First-principles data

r2SCAN+rVV10 run on C13H8AgF3N4O3S2 (P-1) finished: ΔEf = -0.31 eV/atom